DFT results

Formula & Symmetry & Case & Method & Remark & Result \\
\hline
InScGe2O7 & C2 & - & revTPSS & - & hole mass (harmonic mean over directions) 1.509 m_e \\
BaYbCu$_{2}$Se$_{2}$F$_{2}$ & P4mm & on the lattice of BaEuCu2Se2F2 & DFT-HSE06 & - & median energy of the optical transitions 6.601 eV \\
TiWCo$_{9}$Cu & R3m & - & DFT-r2SCAN & doubtful & elastic constant C13 127.1 GPa; elastic constant C33 371.5 GPa; elastic constant C44 78.42 GPa; largest spin moment on one atom 1.642 μB; Poisson's ratio (Hill average) 0.337; longitudinal speed of sound in a polycrystal 5.702 km/s \\
BaZn$_{2}$Bi$_{2}$ & P-3m1 & - & PET-OMAD-S (machine-learned potential) & - & formation energy -0.33 eV per atom \\